DFT results

At the r²SCAN+rVV10 level, a surface O atom (bonded to 2 Al, and to Si of the adsorbate; accepting an H bond from O; 0.1 Å above the adsorbate-free surface's top heavy atom) beside the adsorbed product of the step O-H* + SiH2Cl2 → O-SiH2Cl* + HCl on hydroxylated α-Al₂O₃(0001) termination with 15.3 μ-OH/nm² (coverage 0.73 per nm²) (remark: the product may have lower forms) shows a distance from O to its nearest bonded Al neighbour of 1.86 Å, a maximum bond distance r_max(O–Al) of 2.06 Å, an O–Si bond length to the adsorbate of 1.61 Å and a H···acceptor distance of the hydrogen bond accepted from O of 2.23 Å.